With PET-OMAD-S (machine-learned potential), we obtain for Cd2Hg2Zn4P4Br3Cl (Fmm2) a bulk modulus B$_{0}$ of 39 GPa.

With PET-MAD-S 1.6 (machine-learned potential), we obtain for CuAu-ordered In$_{0.5}$Ga$_{0.5}$Sb a bulk modulus B$_{0}$ of 44 GPa.

Calculations on Ga$_{6}$N$_{5}$As (P3m1, no. 156) with GFN1-xTB (tight binding) yield a bulk modulus B$_{0}$ of 84 GPa.

Calculations on TiTaRuCo (P4mm) with DFT (PBEsol) yield a bulk modulus B$_{0}$ of 215 GPa.

With MACE-MPA-0 (machine-learned potential), we obtain for Ni$_{2}$Pt$_{2}$Fe (R$\bar{3}$m, no. 166) a bulk modulus B$_{0}$ of 216 GPa.

With DFT (PBE), we obtain for Al$_{8}$Ni$_{3}$CoFe$_{4}$ (Pm$\bar{3}$m, no. 221) a bulk modulus B$_{0}$ of 164 GPa.

Calculations on NiPdCoFe (Pmmm, no. 47) with PET-OMat-S (machine-learned potential) yield a bulk modulus B$_{0}$ of 179 GPa.

With DFT (PBEsol), we obtain for Mg$_{2}$PCl (P$\bar{6}$m2, no. 187) a bulk modulus B$_{0}$ of 51 GPa.

With EAM (force field), we obtain for CoAgCu3 (Imm2) (remark: doubtful: it relaxed to a cell whose proportions differ from the given one's by over 8%) a bulk modulus B$_{0}$ of 126 GPa.

Calculations on ordered Mo$_{0.75}$W$_{0.25}$O$_{3}$ (Im$\bar{3}$m, no. 229) with DFT (r2SCAN) yield a bulk modulus B$_{0}$ of 237 GPa.

With MACE-MPA-0+D3(BJ) (machine-learned potential), we obtain for ScInO3 (R-3) a bulk modulus B$_{0}$ of 168 GPa.

With PET-OMat-S (machine-learned potential), we obtain for ordered Hf$_{0.875}$Zr$_{0.125}$C (P4/mmm, no. 123) a bulk modulus B$_{0}$ of 232 GPa.

With PET-MAD-S 1.6+D3(BJ) (machine-learned potential), we obtain for ordered AlAs$_{0.25}$P$_{0.75}$ (P$\bar{4}$3m, no. 215) a bulk modulus B$_{0}$ of 79 GPa.

With DFT (PBEsol), we obtain for ordered In$_{0.2}$Al$_{0.8}$P$_{0.4}$As$_{0.6}$ (R3m, no. 160) a bulk modulus B$_{0}$ of 73 GPa.

With PET-OMat-S (machine-learned potential), we obtain for Ta$_{2}$HfC$_{3}$ (P$\bar{3}$m1, no. 164) a bulk modulus B$_{0}$ of 283 GPa.

With EAM (force field), we obtain for Fe2CoNi (Cmcm) (remark: doubtful: it relaxed to a cell whose proportions differ from the given one's by over 8%) a bulk modulus B$_{0}$ of 157 GPa.

Calculations on MoO$_{3}$ (molybdenum trioxide) (P6/mmm, no. 191) with PET-MAD-S 1.6 (machine-learned potential) yield a bulk modulus B$_{0}$ of 163 GPa.

With MACE-MPA-0 (machine-learned potential), we obtain for Mg$_{3}$H$_{2}$Cl$_{4}$ (I4/mmm, no. 139) a bulk modulus B$_{0}$ of 25 GPa.

With DFT (PBE), we obtain for ordered In$_{0.5}$Ga$_{0.5}$AlO$_{3}$ (Cm, no. 8) a bulk modulus B$_{0}$ of 152 GPa.

Calculations on CdHgS2 (P-4m2) with Stillinger-Weber (force field) yield a bulk modulus B$_{0}$ of 65 GPa.

Calculations on Ga3Al2InN6 (P31m) with DFT (r2SCAN) yield a bulk modulus B$_{0}$ of 191 GPa.

Calculations on Cd$_{3}$Pb$_{3}$Se$_{2}$STe$_{3}$ (Cm, no. 8) with SevenNet-0 (machine-learned potential) yield a bulk modulus B$_{0}$ of 45 GPa.

With DFT (PBEsol), we obtain for PtAl$_{5}$Th$_{2}$ (Amm2, no. 38) a bulk modulus B$_{0}$ of 102 GPa.

In the lab, Si (Fd-3m) shows a bulk modulus of 97.7 GPa (diamond, 0 K). Calculations on c-silicon with DFT (r2SCAN) yield a bulk modulus B$_{0}$ of 98 GPa.

Calculations on ordered Mg$_{0.25}$Zn$_{0.75}$GeO$_{3}$ (C2, no. 5) with SevenNet-l3i5 (machine-learned potential) yield a bulk modulus B$_{0}$ of 62 GPa.

Calculations on ordered BaSi$_{0.25}$Ge$_{0.75}$O$_{3}$ (P1, no. 1) with MACE-MPA-0 (machine-learned potential) yield a bulk modulus B$_{0}$ of 49 GPa.

With PET-OMAD-S (machine-learned potential), we obtain for TeSe (P4/mmm, no. 123) a bulk modulus B$_{0}$ of 65 GPa.

With MACE-MPA-0 (machine-learned potential), we obtain for VTaZrSi$_{6}$ (P2, no. 3) a bulk modulus B$_{0}$ of 188 GPa.

With MACE-MPA-0 (machine-learned potential), we obtain for Ti3Co2NiSi3 (Amm2) a bulk modulus B$_{0}$ of 184 GPa.

With MACE-MPA-0+D3(BJ) (machine-learned potential), we obtain for ordered GaP$_{0.8}$As$_{0.2}$ (Cm, no. 8) a bulk modulus B$_{0}$ of 84 GPa.

Calculations on MgH$_{2}$WO$_{5}$ (P$\bar{1}$, no. 2) with MACE-MPA-0 (machine-learned potential) yield a bulk modulus B$_{0}$ of 56 GPa.

With SevenNet-0 (machine-learned potential), we obtain for PtRuRe$_{2}$Si$_{2}$ (Pmn2$_{1}$, no. 31) a bulk modulus B$_{0}$ of 124 GPa.